First-principles data

With DFT-r2SCAN, we obtain for an O atom (bonded to 1 In and 3 Zn; 3.55 Å from the defect) at interstitial H (charge +1; as a hydroxyl; nearest metals Zn at 2.4 Å, Zn at 2.4 Å, Zn at 2.6 Å, Zn at 2.7 Å and Zn at 2.7 Å) in amorphous InZnO_x (In/Zn = 1/5) (remark: such values missed their lab check; a learned potential made the glass) a ¹⁷O quadrupole coupling C_Q (eQV_zz/h) of 1.81 MHz and a quadrupolar asymmetry of 0.50.

Calculations on ZrO2 (polar orthorhombic Pca2₁) doped with Ca on 3.12% of the cation sublattice and charge-balanced by vacancies on 1.56% of O sites (in-plane lattice fixed to the polar phase's (001) plane at +2% biaxial strain, most stable orientation of this phase, one Zr31CaO63 special quasirandom structure) with r²SCAN+rVV10 yield a Ca effective coordination number of 5.9, a d_mean(Ca), bond length of 2.317 Å, a Zr effective coordination number of 6.5, a d_mean(Zr), bond length of 2.150 Å, an O effective coordination number of 3.3 and a d_mean(O), bond length of 2.152 Å.